Computed values

Compound	Space group	Case	Theory	Remark	Result
Cu$_3$GeO$_4$	#12	-	DFT (r2SCAN)	the magnetic order is undecided	magnetic moment 0.1 μB per atom
RuOs$_2$O$_6$	#58	-	DFT (r2SCAN)	-	atomic volume 11 Å³ per atom
Ni2InGaO5	P-1	-	r2SCAN+U	-	theoretical density 6.43 g/cm³; ΔE vs. competing phases 38 meV per atom
MgNi4MnO7	C2/m	-	hybrid DFT (HSE06)	-	calculated E$_g$ 2.5 eV
HfVO$_4$	#12	-	r2SCAN+U	-	bulk modulus B$_0$ 152 GPa
Al$_6$N$_4$Te$_3$	#8	NM calculation	r2SCAN+rVV10	-	theoretical density 4.08 g/cm³; cohesive energy E$_c$ 4.78 eV/atom
NbFe$_2$Rh$_3$	#123	-	DFT (r2SCAN)	the magnetic order is undecided	highest magnetic moment on any atom 3.13 Bohr magnetons; magnetization 0.86 T; magnitude of the spin polarisation P at the Fermi energy 19 %; E(lowest non-FM order) − E(FM) 1 meV per magnetic atom
HfWSi	Pnma	(210) surface	DFT (r2SCAN)	-	electron work function 4.5 eV
BiRu$_3$O$_9$	#158	-	r2SCAN+rVV10	-	bulk modulus B$_0$ 137 GPa
ZrWMoO$_7$	#2	-	r2SCAN+rVV10	-	theoretical density 6.81 g/cm³; ΔE vs. competing phases 31 meV per atom; cohesive energy E$_c$ 6.72 eV/atom; Fermi-level density of states 0.06 per eV per atom
La$_2$Mn$_2$Ge$_2$N	#12	-	r2SCAN+DMFT at 600 K with a fixed double counting	-	magnetic-ion share of the DMFT DOS at the gap edge where that share is smaller (0 if gapless or if a wide band sets the gap) 0.00 %; DMFT average long-lived local moment per Mn atom 3.09 Bohr magnetons
NiSb$_3$O$_6$	#65	-	r2SCAN+U+rVV10	-	atomic volume 12 Å³ per atom